First-principles data

CaYSbO (P4/nmm)
functional: DFT-r2SCAN
nearest neighbours (Ca–O): 2.35 Å
nearest neighbours (Y–O): 2.35 Å
nearest neighbours (Sb–O): 3.17 Å

CoRh6Ir5 (Immm)
functional: DFT-r2SCAN
nearest neighbours (Co–Ir): 2.67 Å
nearest neighbours (Co–Rh): 2.67 Å
nearest neighbours (Rh–Ir): 2.67 Å

Ag2Ba3Bi4 (C2/m, monoclinic)
functional: r2SCAN+rVV10
nearest neighbours (Ag–Bi): 2.89 Å
nearest neighbours (Ba–Ag): 3.51 Å
nearest neighbours (Ba–Bi): 3.60 Å

BrFeLu (P-3m1, trigonal)
functional: r2SCAN+rVV10
nearest neighbours (Fe–Fe): 2.19 Å
nearest neighbours (Lu–Br): 2.88 Å
nearest neighbours (Lu–Fe): 2.88 Å

Cl2K5O4Tc (Amm2, orthorhombic)
functional: DFT-r2SCAN
nearest neighbours (Tc–O): 1.83 Å
nearest neighbours (K–O): 2.66 Å
nearest neighbours (K–Cl): 3.00 Å

La5S12Zr2 (C2/m, monoclinic)
functional: r2SCAN+rVV10
nearest neighbours (Zr–S): 2.51 Å
nearest neighbours (La–S): 2.82 Å

MnNi3 (Pmmn, orthorhombic)
functional: DFT-r2SCAN
nearest neighbours (Ni–Ni): 2.46 Å
nearest neighbours (Mn–Ni): 2.51 Å

Ba3PdSr (Pmn2_1, orthorhombic)
functional: r2SCAN+rVV10
nearest neighbours (Sr–Pd): 3.05 Å
nearest neighbours (Ba–Pd): 3.12 Å

Ca2IOs2 (P6_3/mmc, hexagonal)
functional: r2SCAN+rVV10
nearest neighbours (Os–Os): 2.40 Å
nearest neighbours (Ca–Os): 3.09 Å
nearest neighbours (Ca–I): 3.35 Å

Au2Cu5Ge (I4/mmm, tetragonal)
functional: DFT-r2SCAN
nearest neighbours (Cu–Cu): 2.50 Å
nearest neighbours (Cu–Ge): 2.50 Å
nearest neighbours (Cu–Au): 2.67 Å

Ca2Se3Sr (P-3m1, trigonal)
functional: r2SCAN+rVV10
nearest neighbours (Ca–Se): 2.97 Å
nearest neighbours (Sr–Se): 3.08 Å

Ba6Ge2O (P21/c)
functional: DFT-r2SCAN
nearest neighbours (Ba–O): 2.73 Å
nearest neighbours (Ba–Ge): 3.29 Å